## tetragonal LaMo5 in P4/mmm
PBEsol+DMFT results
largest long-lived d-shell local moment in the paramagnetic state: 0.138 Bohr magnetons
maximum instantaneous local moment of a d shell: 1.802 Bohr magnetons
quasiparticle mass enhancement factor m*/mb: 1.108